DFT results

formula  case  method  remark  result
glassy GeSe2  one N2 molecule  r²SCAN+rVV10  not checked against measurements; a learned potential made the glass; in some cells counted from a lower form of the glass  ΔE_sol (free gas → lowest-energy site, negative if exothermic, median over 5 cells) -0.20 eV; median of the minimum-energy-site solution energies of 5 cells (ZPVE included, free gas as reference, negative means bound) -0.17 eV
amorphous La2Si2O7  one Kr atom  PBE0-D3(BJ) on r²SCAN+rVV10 geometries  not checked against measurements; a learned potential made the glass; in some cells counted from a lower form of the glass  ΔE_sol (free gas → lowest-energy site, negative if exothermic, median over 5 cells) 0.40 eV